We ran SevenNet-l3i5 (machine-learned potential) on Cd1 O6 Sn1 Zn4 (Cm) and found that its enthalpy of formation is -1.24 eV/atom.
When Hf3 N8 Ti5 (Pmmm) is calculated with PBE, the enthalpy of formation is -1.72 eV/atom.